Computed values

Task: estimate the r2SCAN result for neutral Mg on the Al site in AlAg6Mg in P4/mmm (relative to the pure elements, supercell of 32 atoms).
Answer: defect formation energy -0.37 eV

Task: estimate the PBEsol result for neutral Mg on the Zn site (8-fold site) in Zn4Mg6Ba in P-6m2 (relative to the pure elements, supercell of 33 atoms).
Answer: defect formation energy 0.48 eV

Q: What does HSE06 give for neutral Ti on the Ni site in NiTiBaP2 in I-4m2 (relative to the pure elements, supercell of 25 atoms) (remark: doubtful: it includes the strain energy of another functional's geometry)?
A: The defect formation energy is 0.62 eV.

Task: estimate the WC result for a neutral Zn vacancy (site 1 of 3) in Zn2HgS3 in Pmm2 (relative to the pure elements, supercell of 48 atoms).
Answer: defect formation energy 3.41 eV

Q: What does PBEsol give for a neutral interstitial C atom in SnZn2Pt9 in P4/mmm (relative to the pure elements, supercell of 24 atoms)?
A: The defect formation energy is 2.40 eV.

Task: estimate the mBEEF result for a neutral O interstitial in HfTa5W6 in C2/m (24-atom cell, from the pure elements) (remark: doubtful: it includes the strain energy of another functional's geometry).
Answer: defect formation energy -3.24 eV

Task: estimate the MACE-MPA-0 (machine-learned potential) result for neutral Mg on the Zn site (site 1 of 3) in Zn3CdMg3O7 in R3m (relative to the pure elements, supercell of 42 atoms).
Answer: defect formation energy -2.36 eV

Q: What does PBEsol give for a neutral vanadium vacancy in CrMo2VN4 in P3m1 (relative to the pure elements, supercell of 32 atoms) (remark: doubtful: the cells may differ in a second way, such as a distortion that only some of them made, so their differences needn't come from the stated change)?
A: The defect formation energy is 4.27 eV.

Q: What does mBEEF give for a neutral Sc vacancy (site 2 of 4) in ScYN2 in Pmm2 (relative to the pure elements, supercell of 32 atoms) (remark: doubtful: it includes the strain energy of another functional's geometry)?
A: The defect formation energy is 9.27 eV.

Q: What does PET-OMat-S (machine-learned potential) give for a neutral Sb vacancy (site 3 of 4) in Pd4Zr3Sb4 in P1 (relative to the pure elements, supercell of 33 atoms)?
A: The defect formation energy is 2.54 eV.

Q: What does LAK give for a neutral Rb interstitial in NaRbTeBr6 in P312 (relative to the pure elements, supercell of 27 atoms) (remark: doubtful: it includes the strain energy of another functional's geometry)?
A: The defect formation energy is -2.15 eV.

Task: estimate the PBEsol result for a neutral H vacancy in AcLiSbH in P3m1 (relative to the pure elements, supercell of 32 atoms) (remark: doubtful).
Answer: defect formation energy 1.01 eV

Q: What does HSE06+D3(BJ) give for neutral S on the Sn site in Nb2ZrSnS8 in P3m1 (relative to the pure elements, supercell of 48 atoms) (remark: doubtful: it includes the strain energy of another functional's geometry)?
A: The defect formation energy is 3.40 eV.

Task: estimate the PBEsol result for a neutral Sn vacancy (next to 3 Ge and 1 Si) in Sn2GeSi9 in P3m1 (relative to the pure elements, supercell of 48 atoms).
Answer: defect formation energy 1.11 eV

Q: What does HSE06 give for neutral Te on the Se site (next to 3 Cd and 1 Hg) in HgCd2Se2Te in Cm (relative to the pure elements, supercell of 36 atoms)?
A: The defect formation energy is 0.31 eV.

Task: estimate the HSE06 result for a neutral Ti vacancy (site 3 of 3) in Ti3Zr5N8 in P2/m (relative to the pure elements, supercell of 32 atoms) (remark: doubtful: it includes the strain energy of another functional's geometry).
Answer: defect formation energy 3.28 eV